With PBEsol on r²SCAN+rVV10 geometries, we obtain for a (111) superlattice composed of the perovskites BaTiO3 and BaSnO3 (repeated bilayers of 3 and 1 cation planes, free of stress, C2 symmetry, pseudocubic axes a, b, c from shortest to longest) (remark: not checked against measurements) a mean Born effective charge of Ba along a of 2.77 e, a mean Born effective charge of Ba along b of 2.79 e, a mean Born effective charge of Ba along c of 2.79 e, a mean Born effective charge of Ti along a of 6.67 e, a mean Born effective charge of Ti along b of 6.33 e and a mean Born effective charge of Ti along c of 6.33 e.